Simulation summary

- otherwise H-terminated Si(001)-2×1, band of the rock of SiH3 bonded to Ge (2 modes per cell) at the reacting site after the step SiH3Cl(g) → SiH3* + Cl* (at neighbouring atoms of two dimers in one row (bare Ge and bare Ge)), cell area 2.4 nm²: r²SCAN+rVV10 (remark: not checked against measurements; this method's intensities are noisy on Si and Ge, and weak ones by twofold or more; the product may have lower forms) out-of-plane IR intensity per cell 1.5 km/mol